First-principles data

At the PBEsol level, trigonal calcium indium phosphide CaInP (space group P3m1, #156) shows an electron effective mass of 0.30 mₑ.